DFT results

| crystal | space group | theory | E_coh [eV per atom] | experiment |
|---|---|---|---|---|
| rock-salt ScN | - | r2SCAN+rVV10 | 6.76 | cohesive energy 6.7 eV per atom (rock-salt) |
| orthorhombic BeAl2O4 | Pnma, no. 62 | r2SCAN+rVV10 | 6.54 | - |
| defect chalcopyrite ZnGa2S4 | - | r2SCAN+rVV10 | 3.76 | - |
| KTP-type TlTiO(PO4) | - | r²SCAN | 5.61 | - |